Calculated properties

Calculations on RuF5* on Al-terminated RuAl(100) precovered with 14.9 Al*/nm² (1.07 nm² surface supercell) with rev-vdW-DF2 (remark: this method missed its lab check on clean surfaces; the surface itself rearranges; it may split as it lands; the layer is metastable) yield an adsorption energy (negative if bound) of -7.40 eV and a change in adsorption energy from the clean surface (positive if weaker) of 1.52 eV.
Calculations on a mercury-for-tin substitution in rutile tin dioxide (charge +1, spin 1/2, about C2h symmetry, nucleus: Sn with 6 O at 2.04 to 2.13 Å, 3.88 Å from the atom with the most spin, mean of 2 alike) with HSE (remark: the isotropic part lacks core polarization) yield an isotropic ¹¹⁹Sn hyperfine coupling a of 27.7 MHz and an axial ¹¹⁹Sn hyperfine coupling b (A∥ = a + 2b) of -0.63 MHz.
With rev-vdW-DF2, we obtain for inward diffusion of N at the Ru(10-11) surface (the most weakly bound atom of an adsorbed layer of 4.5 N atoms/nm² (3 per cell), with the others left on the surface, from its most stable site up to 2.15 Å deep to that 2.15 to 4.3 Å deep) (remark: not checked against measurements; not the effective barrier, as the route passes a lower minimum that would trap the atom) an energy of the saddle point relative to the starting site (without zero-point energy) of 1.91 eV.
Calculations on the reaction O-H* + MgCp2 → O-Mg(C5H5)* + CpH (first ligand exchange) on hydroxylated HfO2(-111) (monoclinic) with 2.3 terminal OH, 2.3 bridging OH and 2.3 H2O per square nanometre (surface cell area 1.31 nm²) with HSE06-D3(BJ)//r²SCAN+rVV10 (remark: r2SCAN+rVV10 missed its lab check on barriers; a higher saddle may lie on the way) yield a transition-state energy (relative to the separated reactants) of -1.03 eV and a reverse barrier (from the adsorbed products) of 0.81 eV.
With GGA-PBEsol, we obtain for the B adatom on the (111) surface of copper [Fm-3m] (unreconstructed vicinal (557) surface, close-packed A-type steps (square microfacet), terrace width 12.4 Å, one B per 7.6 Å of step length, B at a mid-terrace fcc hollow site, bound to 3 terrace Cu atoms) (remark: converged only to about 0.04 eV) a change in the work function from the clean surface's of 0.09 eV.
Calculations on H_i defect in amorphous In-Si oxide, cation ratio In:Si = 14:1 (sample #1, 152 atoms) with HSE (remark: a learned potential made the glass; not checked against measurements; the RPA puts such levels lower in energy) yield a transition level below conduction band (+1/-1, between each charge's most stable site, counting only the hydride at -1) of -1.21 eV and a transition level below conduction band (+1/-1, between each charge's most stable site) of -1.21 eV.
With r²SCAN, we obtain for an O atom (bonded to 3 Zn; 3.35 Å from the defect) at interstitial H (charge -1; as H on metal; nearest metals Zn at 1.7 Å, Zn at 1.8 Å, Zn at 2.8 Å, Zn at 3.0 Å and In at 3.0 Å) in amorphous In-Ga-Zn-O (In:Ga:Zn = 1:1:2) (remark: not checked against measurements; a learned potential made the glass; usually not the lowest form at this charge; without the cell's charged background, about 0.2 eV higher per unit of positive charge; with the core hole its sign may differ) an initial-state O 1s binding-energy shift (relative to its element's mean in the defect-free film) of -0.71 eV and an initial-state O 1s binding-energy shift (relative to the same atom without the defect) of 0.01 eV.
Calculations on the reaction Ti(HN(CH3)2)(N(CH3)2)2CpN* → Ti(N(CH3)2)2CpN* + HN(CH3)2* on N/Ti-terminated TiN(100) with harmonic transition-state theory on optB88-vdW//rev-vdW-DF2 (remark: the same calculation in rev-vdW-DF2 missed its lab check on barriers; only an estimate, as no saddle converged) yield a log10 of the forward rate constant in s⁻¹ (200 °C) of 9.4, a log10 of the forward rate constant in s⁻¹ (300 °C) of 9.9, a log10 of the forward rate constant in s⁻¹ (400 °C) of 10.3 and a log10 of the backward rate constant in s⁻¹ (300 °C, per site at unit coverages) of 0.7.
Calculations on an O atom (bonded to 1 In and 3 Ga; 2.62 Å from the defect) at an O vacancy holding two H (charge 0; as two H on metals; the missing O was bonded to 3 Ga; nearest metals Ga at 1.9 Å, Ga at 2.3 Å, Ga at 2.4 Å, Ga at 2.9 Å and Ga at 3.0 Å) in amorphous ternary oxide containing indium and gallium in a mole ratio of 1 to 2 with HSE06 on r²SCAN geometries (remark: such values missed their lab check; a learned potential made the glass) yield a quadrupole coupling C_Q of ¹⁷O of 3.19 MHz.
With HSE, we obtain for N-on-O substitutional defect near the amorphous HfO2/amorphous InGaZn4O7 heterointerface (z = 2.9 Å into a-InGaZn4O7 (z = 0 at interface 2), bonding neighbors: 1 Ga, 3 Zn) (remark: one site in one model) a net spin moment (charge state -1) of 0.00 μB, a length of the N atom's shortest bond, to Ga (charge state -1) of 1.853 Å and an intrinsic atomic orbital (IAO) charge of the N atom (charge state -1) of -1.54 e.
Calculations on a Zn atom (bonded to 4 O; 2.87 Å from the defect) at interstitial H (charge -1; as H on metal; nearest metals Zn at 1.6 Å, Zn at 1.6 Å, Zn at 2.8 Å, Zn at 2.9 Å and Zn at 3.2 Å) in amorphous ternary oxide containing gallium and zinc in a mole ratio of 1 to 5 with HSE06 on r²SCAN geometries (remark: such values missed their lab check; a learned potential made the glass; usually not the lowest form at this charge; includes a lasting rearrangement of the glass) yield a quadrupole coupling C_Q of ⁶⁷Zn of 15.5 MHz.
Calculations on the reaction CH3(g) + H* → CH4(g) (abstraction by a radical) at a surface Ge atom on (111) face of germanium capped with hydrogen atoms (surface cell area 1.25 nm²) with HSE06-D3(BJ)//r²SCAN+rVV10 with a CCSD(T) cluster correction (remark: r2SCAN+rVV10 missed its lab check on barriers; its electronic state is in doubt; no saddle was found) yield an overall barrier (largest rise from any state to a later one, desorption included) of 0.11 eV.